DFT results

Q: What does r²SCAN give for Al7O3N5 (space group #160)?
A: The average volume per atom is 10 A^3/atom.

Task: estimate the r²SCAN result for Ti2Nb3W5Si8N22 (space group #156).
Answer: average volume per atom 10 A^3/atom